Calculated properties

LAK on r2SCAN geometries run on amorphous InGaZnO4, H atom (neighbours Zn at 1.57 Å (which has 2 O), Zn at 1.82 Å (4 O); nearest O at 2.77 and 2.91 Å) at an O vacancy holding one H (charge +1; as H on metal; the missing O was bonded to 1 Ga and 2 Zn; nearest metals Zn at 1.8 Å, Zn at 2.6 Å, Ga at 3.5 Å, Zn at 3.6 Å and Zn at 3.6 Å) (remark: such values missed their lab check, which had only other elements; a learned potential made the glass; includes a lasting rearrangement of the glass) finished: ²H NMR quadrupolar coupling parameter C_Q = 0.072 MHz, asymmetry parameter η of the electric field gradient tensor = 0.35
HSE06 on r2SCAN geometries run on non-crystalline In–Ga–Zn oxide with [In]:[Ga]:[Zn] = 3:1:2, H atom (neighbours In at 1.85 Å (which has 4 O), Zn at 1.95 Å (4 O); nearest O at 2.60 and 2.79 Å) at an O vacancy holding one H (charge +1; as H on metal; the missing O was bonded to 1 In and 3 Zn; nearest metals Zn at 2.0 Å, In at 2.1 Å, Zn at 2.4 Å, Zn at 2.5 Å and Zn at 3.4 Å) (remark: such values missed their lab check, which had only other elements; a learned potential made the glass) finished: ²H NMR quadrupolar coupling parameter C_Q = 0.037 MHz, asymmetry parameter η of the electric field gradient tensor = 0.45
r2SCAN run on non-crystalline In–Ga–Zn oxide with [In]:[Ga]:[Zn] = 1:1:2, H atom (neighbours In at 1.81 Å (which has 3 O), Zn at 1.82 Å (3 O); nearest O at 2.92 and 2.96 Å) at an O vacancy holding one H (charge +1; as H on metal; the missing O was bonded to 1 In, 1 Ga and 2 Zn; nearest metals In at 2.0 Å, Zn at 2.3 Å, Zn at 2.4 Å, Ga at 2.7 Å and Zn at 3.5 Å) (remark: such values missed their lab check, which had only other elements; a learned potential made the glass; includes a lasting rearrangement of the glass) finished: ²H NMR quadrupolar coupling parameter C_Q = 0.050 MHz, asymmetry parameter η of the electric field gradient tensor = 0.50
HSE06 on r2SCAN geometries run on amorphous In-Zn-O with In:Zn = 1:3, H atom (of a hydroxyl; nearest O at 1.012 and 1.62 Å; its O has Zn at 1.98 Å (which has 3 O), In at 2.18 Å (5 O), Zn at 2.21 Å (5 O)) at an O vacancy holding two H (charge +2; as one H on metal and a hydroxyl; the missing O was bonded to 1 In and 3 Zn; nearest metals Zn at 1.9 Å, Zn at 1.9 Å, In at 2.4 Å, Zn at 2.5 Å and Zn at 3.0 Å) (remark: such values missed their lab check, which had only other elements; a learned potential made the glass) finished: ²H NMR quadrupolar coupling parameter C_Q = 0.171 MHz, asymmetry parameter η of the electric field gradient tensor = 0.04
HSE06 on r2SCAN geometries run on amorphous In-Zn-O with In:Zn = 1:1, H atom (of a hydroxyl; nearest O at 0.973 and 2.19 Å; its O has In at 2.25 Å (which has 5 O), In at 2.31 Å (5 O), In at 2.50 Å (5 O)) at interstitial H (charge -1; as a hydroxyl; nearest metals In at 2.6 Å, Zn at 2.6 Å, In at 2.6 Å, Zn at 2.7 Å and In at 2.9 Å) (remark: such values missed their lab check, which had only other elements; a learned potential made the glass; it may ionize in a larger cell; metals trap two of the electrons, and in HSE06 such forms are almost never as stable as charge +1) finished: ²H NMR quadrupolar coupling parameter C_Q = 0.280 MHz, asymmetry parameter η of the electric field gradient tensor = 0.03